formula  system  method  remark  result
tetragonal P42/nmc HfO2 containing 12.5 substitutional Si atoms per 100 cation sites (dopants successively filling adjacent cation sheets normal to the polar phase's [100] direction)  fully relaxed Hf28Si4O64 supercell  r²SCAN+rVV10  this method missed its lab check; the tetragonal cell is distorted, and is tetragonal only on average  mean static dielectric constant at fixed strain 25.7; minimum principal value of the static relative permittivity tensor at fixed strain 17.3; middle principal static relative permittivity at fixed strain 29.4; maximum principal value of the clamped static dielectric tensor (constant strain) 30.3
tetragonal (P42/nmc) HfO2 co-doped with La on 6.25% and Al on 6.25% of the cation sites, with compensating vacancies on 3.12% of the O sites  no applied stress, one SQS realization with cell contents Hf28La2Al2O62  DFT (r2SCAN)  the same calculation in r2SCAN+rVV10 missed its lab check; the tetragonal cell is distorted, and is tetragonal only on average  mean static dielectric constant at fixed strain 26.4; minimum principal value of the static relative permittivity tensor at fixed strain 24.3; middle principal static relative permittivity at fixed strain 26.7; maximum principal value of the clamped static dielectric tensor (constant strain) 28.2
tetragonal (P42/nmc) Hf0.5Zr0.5O2 with La on 6.25% of the cation sites and P on 6.25% of the cation sites  stress-free, one quasi-random Hf14Zr14La2P2O64 cell  DFT (LDA)  the same calculation in r2SCAN+rVV10 missed its lab check; the tetragonal cell is distorted, and is tetragonal only on average; the cell is held, and may deform if free  mean static dielectric constant at fixed strain 41.1; minimum principal value of the static relative permittivity tensor at fixed strain 27.2; middle principal static relative permittivity at fixed strain 42.1; maximum principal value of the clamped static dielectric tensor (constant strain) 53.9
ZrO2 in the tetragonal P42/nmc structure with Sc replacing 6.25% of the cations, charge-balanced by vacancies on 1.56% of the O sites  Zr30Sc2O63 SQS supercell, one configuration, matched to the polar phase's (001) plane at -2% biaxial strain, own lowest-energy orientation  DFT-PBEsol  the same calculation in r2SCAN+rVV10 missed its lab check  mean static dielectric constant at fixed strain 39.2; strain-clamped static relative permittivity normal to the film, fourfold axis perpendicular to the film normal 51.4; minimum principal value of the static relative permittivity tensor at fixed strain 20.9; middle principal static relative permittivity at fixed strain 44.7; maximum principal value of the clamped static dielectric tensor (constant strain) 52.1
monoclinic (P21/c) Hf0.5Zr0.5O2 with Mg on 9.38% of the cation sites and compensating vacancies on 4.69% of the O sites  stress-free, one quasi-random Zr15Hf14Mg3O61 cell  DFT-PBEsol  -  mean static dielectric constant at fixed strain 18.2; minimum principal value of the static relative permittivity tensor at fixed strain 15.9; middle principal static relative permittivity at fixed strain 19.0; maximum principal value of the clamped static dielectric tensor (constant strain) 19.7
polar Pca2₁ phase of HfO2 with 6.25 cat.% B and compensating vacancies on 1.56% of O sites  no applied stress, one SQS realization with cell contents Hf30B2O63  DFT (LDA)  -  mean static dielectric constant at fixed strain 20.6; static dielectric constant for E ∥ a (long axis), clamped cell 18.3; ε_22^S (static) 21.8; low-frequency dielectric constant along [001], the polar axis, at constant strain 21.6
HfO2 in the tetragonal P42/nmc structure with Mg replacing 3.12% of the cations, charge-balanced by vacancies on 1.56% of the O sites  no applied stress, one SQS realization with cell contents Hf31MgO63  DFT (LDA)  the same calculation in r2SCAN+rVV10 missed its lab check; the cell is held, and may deform if free; linear only in small fields  mean static dielectric constant at fixed strain 58.6; minimum principal value of the static relative permittivity tensor at fixed strain 19.1; middle principal static relative permittivity at fixed strain 78.2; maximum principal value of the clamped static dielectric tensor (constant strain) 78.4
tetragonal (P42/nmc) HfO2 with Ba on 6.25% of the cation sites and compensating vacancies on 3.12% of the O sites  stress-free, one quasi-random Hf30Ba2O62 cell  DFT (LDA)  the same calculation in r2SCAN+rVV10 missed its lab check; the tetragonal cell is distorted, and is tetragonal only on average  mean static dielectric constant at fixed strain 27.3; minimum principal value of the static relative permittivity tensor at fixed strain 23.5; middle principal static relative permittivity at fixed strain 26.7; maximum principal value of the clamped static dielectric tensor (constant strain) 31.5
tetragonal (P42/nmc) ZrO2 with La on 3.12% of the cation sites, Y on 3.12% of the cation sites and compensating vacancies on 1.56% of the O sites  stress-free, one quasi-random Zr30LaYO63 cell  DFT (LDA)  the same calculation in r2SCAN+rVV10 missed its lab check  mean static dielectric constant at fixed strain 38.6; minimum principal value of the static relative permittivity tensor at fixed strain 22.9; middle principal static relative permittivity at fixed strain 44.0; maximum principal value of the clamped static dielectric tensor (constant strain) 48.8
P21/c HfO2 with 3.12% of the cations replaced by Lu and 3.12% by Ta  no applied stress, one SQS realization with cell contents Hf30LuTaO64  DFT-PBEsol  -  mean static dielectric constant at fixed strain 18.4; minimum principal value of the static relative permittivity tensor at fixed strain 15.1; middle principal static relative permittivity at fixed strain 19.1; maximum principal value of the clamped static dielectric tensor (constant strain) 21.2
polar Pca2₁ phase of HfO2 with 6.25 cat.% Gd and compensating vacancies on 1.56% of O sites  (111) film, ε_xx = ε_yy = 0%, single SQS cell (Hf30Gd2O63)  DFT (r2SCAN)  not checked against measurements  mean static dielectric constant at fixed strain 22.0; ε_⊥ (static, normal to the film plane, fixed strain) 21.8; orientationally averaged ε_∞ 4.66; static dielectric constant for E ∥ a (long axis), clamped cell 19.3; ε_22^S (static) 23.5; low-frequency dielectric constant along [001], the polar axis, at constant strain 23.1
monoclinic (P21/c) ZrO2 with Ge on 6.25% of the cation sites, with the dopants filling adjacent cation planes in turn, normal to the polar phase's b axis  stress-free, Zr30Ge2O64 cell  DFT (LDA)  -  mean static dielectric constant at fixed strain 19.5; minimum principal value of the static relative permittivity tensor at fixed strain 16.3; middle principal static relative permittivity at fixed strain 19.9; maximum principal value of the clamped static dielectric tensor (constant strain) 22.1